Calculated properties

| crystal | case | functional | remark | shortest Cu–Al bond length between adsorbate and surface [Å] |
|---|---|---|---|---|
| atomic Cu adsorbed on Al-terminated θ-CuAl2(001) precovered with 15.7 Al per nm² | 1.46 nm² of surface per periodic cell | rev-vdW-DF2 | the surface itself rearranges; an adsorbed state may be short-lived | 2.51 |